Calculated properties

formula; symmetry; case; functional; remark; result
NbWMo2C2; P21; neutral Mo vacancy (site 1 of 2), 24-atom cell; r²SCAN; -; N(E) within ~0.4 eV of EF 0.462 states/eV per atom
BeHg2Te3; Cm; -; DSH; -; "calculated maximum bandgap in the neighbourhood of the Fermi energy 1.354 eV; calculated E_gap (HOMO-LUMO) 1.354 eV"
Zr3VNi8Ga4; Pm-3m; -; PET-OMat-S (machine-learned potential); -; B0 158 GPa
Hf2S3; R-3; -; mBEEF; -; N(E) within ~0.4 eV of EF 0.367 states/eV per atom
CrCuMn2O4F4; Immm; -; HSE; doubtful; calculated band gap 0.5 eV
In3GaSb4; Pmm2; neutral Sb interstitial, 32-atom cell; HSE; -; "calculated maximum bandgap in the neighbourhood of the Fermi energy 0.350 eV; calculated E_gap (HOMO-LUMO) 0.000 eV"
RbZnP; P-6m2; (11-20) surface, 8.1 Å film; HSE; -; calculated band gap 1.9 eV
YAgS2; C2/m; neutral S vacancy (site 2 of 2), 32-atom cell; revM06; -; "calculated maximum bandgap in the neighbourhood of the Fermi energy 3.654 eV; calculated E_gap (HOMO-LUMO) 3.654 eV"